Calculated properties

Calculations on the initial uptake of BCl3 with no inhibitor on bare Si(100), with buckled dimers (p(2×2)) versus amorphous Si2N2O with 1.7 NH2, 3.4 OH and 3.4 NH per nm² (at 10 Pa precursor) with transition-state theory on r2SCAN+rVV10 (no better than guessing on published processes) (remark: this method missed its lab check on sticking probabilities; first steps on ideal surfaces, not a film's selectivity; one patch of a glass that a learned potential made; the slab has a lower form; this approach missed its lab check on selectivity; uptake on bare Si may be too high) yield a number of orders of magnitude by which the uptake rate on bare Si exceeds that on Si₂N₂O at 400 °C of -0.1.